[r2SCAN] V3MoO6 (space group R32): ρ_calc = 5.59 g/cm³, formation energy ΔE_cp relative to the most competing phases = 34 meV per atom, cohesive energy (E_coh) = 6.10 eV per atom
[r²SCAN+rVV10] orthorhombic Cu2ZnIn2S5 (space group No. 20): ρ_calc = 4.70 g/cm³, formation energy ΔE_cp relative to the most competing phases = 3 meV per atom, cohesive energy (E_coh) = 3.75 eV per atom
[r²SCAN+rVV10] tetragonal CaHf3N4 (space group No. 139): ρ_calc = 10.99 g/cm³, formation energy ΔE_cp relative to the most competing phases = 71 meV per atom, cohesive energy (E_coh) = 7.07 eV per atom, DOS at the Fermi level = 0.21 per eV per atom
[r2SCAN] orthorhombic Rb5DyO4 (space group No. 61): ρ_calc = 4.38 g/cm³, formation energy ΔE_cp relative to the most competing phases = 7 meV per atom
[r2SCAN] orthorhombic ZnSnAsP (space group No. 24): ρ_calc = 5.04 g/cm³, formation energy ΔE_cp relative to the most competing phases = 5 meV per atom, cohesive energy (E_coh) = 3.01 eV per atom
[r2SCAN] tetragonal Ag2CdO4 (space group No. 88): ρ_calc = 7.52 g/cm³, formation energy ΔE_cp relative to the most competing phases = -16 meV per atom, cohesive energy (E_coh) = 3.06 eV per atom
[r2SCAN] zircon-type LuVO4 (space group No. 141): ρ_calc = 6.29 g/cm³, formation energy ΔE_cp relative to the most competing phases = -195 meV per atom, cohesive energy (E_coh) = 6.64 eV per atom [expt.: density 6.266 g/cm³ (zircon-type, single crystal, 296 K, X-ray density, single-crystal X-ray diffraction)]
[r²SCAN+rVV10] B1 LuTe: ρ_calc = 9.35 g/cm³, cohesive energy (E_coh) = 4.81 eV per atom, DOS at the Fermi level = 0.528 per eV per atom
[r2SCAN] monoclinic Ca5ZnO6 (space group No. 12): ρ_calc = 3.83 g/cm³, formation energy ΔE_cp relative to the most competing phases = 58 meV per atom, cohesive energy (E_coh) = 5.31 eV per atom
[r2SCAN] orthorhombic NaPt2Ga4 (space group No. 62): ρ_calc = 9.55 g/cm³, formation energy ΔE_cp relative to the most competing phases = 14 meV per atom, cohesive energy (E_coh) = 3.95 eV per atom, DOS at the Fermi level = 0.38 per eV per atom
[r2SCAN] PbB4O7 (space group Pmn21): ρ_calc = 5.85 g/cm³, formation energy ΔE_cp relative to the most competing phases = -50 meV per atom, cohesive energy (E_coh) = 6.38 eV per atom [expt.: density 5.85 g/cm³]
[r²SCAN+rVV10] rhombohedral TiP2Se6 (space group No. 146): ρ_calc = 4.19 g/cm³, formation energy ΔE_cp relative to the most competing phases = -40 meV per atom, cohesive energy (E_coh) = 3.65 eV per atom